Calculated properties

Calculations on the (001) facet of RuCoSi2 (P21) (4.6 Å film) with r2SCAN meta-GGA yield an electronic DOS in a window of about ±0.2 eV centered on the Fermi energy of 0.630 states/eV per atom.

With DFT (PBE), we obtain for Ta3MoCo2 (Fmm2) an electronic DOS in a window of about ±0.2 eV centered on the Fermi energy of 0.901 states/eV per atom.

With DFT (PBEsol), we obtain for CrB-type CaSi (Cmcm) an electronic DOS in a window of about ±0.2 eV centered on the Fermi energy of 0.466 states/eV per atom and a mean Fermi velocity ⟨vF⟩ of 3.745 10⁵ m/s.

With DFT (PBEsol), we obtain for the (11-20) surface of Nb2CN (R-3m) (6.3 Å film) an electronic DOS in a window of about ±0.2 eV centered on the Fermi energy of 0.561 states/eV per atom.

Calculations on rock salt ZrN (Fm-3m) with DFT (PBE) yield an electronic DOS in a window of about ±0.2 eV centered on the Fermi energy of 0.339 states/eV per atom and a mean Fermi velocity ⟨vF⟩ of 10.06 10⁵ m/s.

With DFT (PBEsol), we obtain for a sheet of NbSnS2Se2 (Pm) (3 layers) an electronic DOS in a window of about ±0.2 eV centered on the Fermi energy of 0.405 states/eV per atom.

With DFT (PBEsol), we obtain for CuTiGe (Cmcm) an electronic DOS in a window of about ±0.2 eV centered on the Fermi energy of 0.675 states/eV per atom.

Calculations on VSeTe (P-3m1) with DFT-LDA (remark: doubtful) yield an electronic DOS in a window of about ±0.2 eV centered on the Fermi energy of 0.641 states/eV per atom and a spin polarisation near the Fermi level of -10.05 %.